[transition-state theory on r2SCAN+rVV10] amorphous SiO2 with 4.1 OH per nm², reaction O-H* + CoCp2 → O-Co(C5H5)* + CpH (CoCp2 = bis(cyclopentadienyl)cobalt) at a full inhibitor layer of (dimethylamino)trimethylsilane (bound by SiMe3(NMe2) + H* → SiC3H9* + C2H7N; 2.8 per nm²), less one molecule per cell,, 1.45 nm² cell, gas at 10 Pa (remark: not checked against measurements; one patch of a glass that a learned potential made; the slab has a lower form; with estimated vibrations): log10[k_des(product) (s⁻¹)] at 250 °C = 9.9, log10 of the reaction probability per surface collision at 250 °C = -13.2
[r²SCAN] amorphous gallium zinc oxide with an atomic Ga:Zn ratio of 2:1, O atom (bonded to 2 Ga and 2 Zn; 3.80 Å from the defect) at an O vacancy (charge 0; the missing O was bonded to 2 Ga and 2 Zn; nearest metals Ga at 1.4 Å, Ga at 1.6 Å, Zn at 2.1 Å, Zn at 2.6 Å and Ga at 3.4 Å) (remark: not checked against measurements; a learned potential made the glass; with the core hole its sign may differ): initial-state contribution to the O 1s binding energy shift from the average over O atoms in the defect-free film = -0.13 eV, initial-state O 1s core-level binding energy shift relative to the same atom in the defect-free structure = -0.30 eV
[PBE0-D3(BJ)//ωB97X-D3(BJ)] Cl atom loss from gaseous InCl3(CO) to form InCl2(CO) (remark: not checked against measurements): energy required to break the bond at T = 0 K = 3.75 eV
[transition-state theory on r2SCAN+rVV10] amorphous Al2O3 film surface with an areal OH density of 7.2/nm², reaction MoO2Br2 → MoO2Br* + Br* at a full inhibitor layer of bis(dimethylamino)dimethylsilane (bound by SiMe2(NMe2)2 + H* → SiC4H12N* + C2H7N; 1.8 per nm²), less one molecule per cell,, 1.11 nm² cell, gas at 10 Pa (remark: not checked against measurements; one patch of a glass that a learned potential made; the slab has a lower form; with estimated vibrations): log₁₀ of the Arrhenius prefactor for the surface reaction starting from the adsorbed state, in s⁻¹, at 400 °C = 13.7, log10 of the forward rate constant from the adsorbed state (s⁻¹) at 400 °C = 3.5
[HSE06] hexagonal La2O3 in P-3m1, Y on La's site, net spin 1 μB at charge +1 and 0 μB at charge 0: offset ΔQ of the potential energy curve minima for charge states +1 and 0 = 4.53 amu^½ Å, largest single-atom relaxation between charge states +1 and 0 = 0.36 angstrom
[rev-vdW-DF2] splitting of chemisorbed SiClI into adsorbed SiI and a chlorine adatom on Si-terminated C54-type TiSi2(111) (remark: this method missed its lab check; no saddle was found on the path): top of the proposed energy profile, referenced to the adsorbed reactant = 0.49 eV
[r2SCAN+rVV10] rutile TiO2 with 1 Mg_Ti and 1 V_O per 8-f.u. cell, lowest arrangement found, (110) film clamped to the lattice of IrO2, space group Cm (remark: not checked against measurements; for one orientation of the dopants): relative contribution of O orbitals to the VB edge = 0.99, fractional contribution of titanium to the conduction band edge = 0.92, fractional contribution of oxygen to the conduction band edge = 0.08
[r2SCAN ΔSCF on r2SCAN+rVV10 geometries] bare monoclinic HfO2(-111), C atom (bonded to 2 H and 2 C; one of 2 alike) of intact adsorbed Ru(EtCp)2, coverage 0.76 per nm² (remark: its lab check passed, but had no case like this): C 1s BE (vs. E_vac of the adsorbate-free surface, one-point calibration to experiment) = 290.42 eV
[r²SCAN] orthorhombic titanium monosilicide (TiSi) in No. 62, migration of the fluorine interstitial, at the highest saddle for diffusion in three dimensions, F next to 1 Si and 2 Ti: shortest fluorine-silicon distance = 1.73 angstrom, shortest fluorine-titanium distance = 2.02 angstrom, distance between the F atom and the closest Si site of the perfect lattice = 1.37 angstrom, site-to-site distance d for the F jump = 1.67 angstrom
[ωB97X-D3(BJ)] post-reactive complex in the gas-phase reaction of Al(CH3)2Cl with HI to give Al(CH3)2I and HCl, singlet: Al-Cl internuclear distance for the bond broken in going from reactants to products = 2.63 angstrom, MBO of the Al–Cl bond that breaks in the reaction = 0.32, H-I internuclear distance for the bond broken in going from reactants to products = 2.82 angstrom, MBO of the H–I bond that breaks in the reaction = 0.05, aluminum–iodine distance for the bond that the reaction forms = 2.52 angstrom, Mayer bond index of the Al-I bond that the reaction creates = 0.98
[r²SCAN] Ni at the Σ11 (113)[1-10] symmetric tilt grain boundary of fcc Cu, substituting for Cu 2.2 Å from the boundary plane, one solute atom per 0.85 nm² (remark: this method missed its lab check): solute segregation energy, referenced to a substitutional site in bulk Cu (negative values favour segregation) = 0.04 eV
[r²SCAN] amorphous oxide with a metal composition of In:Ga:Zn = 3:1:1, In atom (bonded to 5 O; 3.03 Å from the defect) at interstitial H (charge +1; as a hydroxyl; nearest metals In at 2.6 Å, In at 2.7 Å, In at 2.8 Å, Ga at 2.8 Å and In at 3.0 Å) (remark: not checked against measurements; a learned potential made the glass; without the cell's charged background, about 0.2 eV higher per unit of positive charge; with the core hole its sign may differ): initial-state contribution to the In 1s binding energy shift from the average over In atoms in the defect-free film = 0.09 eV, initial-state In 1s core-level binding energy shift relative to the same atom in the defect-free structure = 0.18 eV
[r²SCAN] amorphous indium gallium oxide with an atomic In:Ga ratio of 2:1, In atom (bonded to 5 O; 2.88 Å from the defect) at interstitial H (charge +1; as a hydroxyl; nearest metals In at 2.6 Å, In at 2.6 Å, In at 2.9 Å, In at 3.2 Å and Ga at 3.4 Å) (remark: not checked against measurements; a learned potential made the glass; without the cell's charged background, about 0.2 eV higher per unit of positive charge; with the core hole its sign may differ): initial-state contribution to the In 1s binding energy shift from the average over In atoms in the defect-free film = 0.68 eV, initial-state In 1s core-level binding energy shift relative to the same atom in the defect-free structure = 0.23 eV
[r²SCAN] MoSi2 in I4/mmm, interstitial Ru: Bader charge on Ru = -2.65 e, local magnetic moment on Ru = 0.0 Bohr magnetons, relaxation volume = 26.9 Å³, shortest ruthenium-silicon distance = 2.15 angstrom, shortest ruthenium-molybdenum distance = 2.66 angstrom
[ωB97X-D3(BJ)] gaseous SnCl(OH)⁺, doublet, cation of: chloro(hydroxo)tin: zero-point energy = 0.378 eV
[r2SCAN-D4/SMD//B3LYP-D4 with no outer waters] aqueous conversion of [In(C4H3O4)(OH)(H2O)4]⁺ (octahedral, singlet, ligand bound by 1 carboxyl O, protonated at carboxyl O) to [In(C4H3O4)(OH)(H2O)3]⁺ (octahedral, singlet, ligand bound by 2 carboxyl O, protonated at carboxyl O), balanced by liquid water; ligand, in any protonation state: maleate (remark: not checked against measurements): standard Gibbs free energy change at 25 °C = 4.1 kJ/mol
[rev-vdW-DF2] sublimation 1/2 Al2(C7H17N2)2H4(s) → AlC7H19N2(g) (C7H17N2 has SMILES CN(C)CC(C)(C)C[NH-]), molecular crystal, space group P21/c, 2 formula units per primitive cell, hypothetical packing copied from the Ga analogue (remark: this method missed its lab check on differences between like compounds; this functional's sublimation energies depend on the pseudopotentials): vibrationless sublimation energy Δ_subE at 0 K = 121.1 kJ/mol, enthalpy of sublimation at 298 K, estimated as the static sublimation energy minus 2RT = 116.1 kJ/mol
[r2SCAN+rVV10//rev-vdW-DF2] reaction CH3CH(CH3)NCH* + O* → CH3CH(CH3)NC* + OH* on the Ni(111) surface (remark: not checked against measurements): ΔE of reaction with adsorbates at infinite separation = 0.02 eV
[PBEsol + Boltzmann transport] tetragonal SrAg2Si2 in No. 139 (remark: the same calculation in r2SCAN missed its lab check): electrical resistivity due to phonon scattering at 295 K, current along a = 10.8 μΩ·cm, c-axis phonon-limited resistivity at 295 K = 7.06 μΩ·cm, ρph,avg at 295 K (average over directions) = 9.17 μΩ·cm
[DD-PBE0 on HSE06 geometries] diamond (carbon), substitutional arsenic, charge 0, spin 1/2, about C3v symmetry, nucleus: C with 4 C at 1.54 Å, 4.64 Å from the atom with the most spin, mean of 3 alike (remark: the cell is far too small for this state): ¹³C Fermi contact term a = 31.6 MHz, b(¹³C) (where A∥ = a + 2b) = 0.22 MHz, Voronoi spin population of the atom = 0.006 electrons
[LAK on r2SCAN geometries] amorphous-phase InGaZnO4, In atom (bonded to 5 O; 3.46 Å from the defect) at interstitial H (charge -1; as a hydroxyl; nearest metals Zn at 2.6 Å, Zn at 2.7 Å, In at 2.7 Å, Ga at 3.1 Å and Ga at 3.3 Å) (remark: such values missed their lab check, which had only other elements; a learned potential made the glass; metals trap two of the electrons, and in HSE06 such forms are almost never as stable as charge +1; includes a lasting rearrangement of the glass): ¹¹⁵In C_Q = -252 MHz
[ωB97M-V//ωB97X-D3(BJ)] gas-phase dissociation AlMe2(SH)⁺ → AlMe(SH)⁺ + CH3 (remark: not checked against measurements): dissociation energy D_0 = 0.95 eV
[rev-vdW-DF2//r2SCAN+rVV10] stepped Si(001)-(2×1) with rebonded SB steps, H-terminated except at the reaction site, reaction SiH3CH3(g) → SiH2CH3* + H* (dissociative adsorption) at two neighbouring rebonded atoms at a step's foot (bare Si and bare Si), 4.73 nm² cell (remark: r2SCAN+rVV10 missed its lab check on barriers; the saddle may be that of another motion): Ea (relative to the adsorbed state) = 0.09 eV, ΔETS with reactants at infinite separation as reference = -0.44 eV, ΔE‡_rev = 2.08 eV, Ea,overall (largest energy increase from any state to a later one) = 0.09 eV
[r2SCAN+rVV10//rev-vdW-DF2] Ir(MeCp)(cod) adsorbed on Ir(111) precovered with 0.6 (MeCp) per nm², 1.61 nm² cell, cod: 1,5-cyclooctadiene (remark: the same calculation in rev-vdW-DF2 missed its lab check on clean surfaces; it binds differently on the clean surface): shift in adsorption energy vs. the clean surface (positive if weaker) = 0.19 eV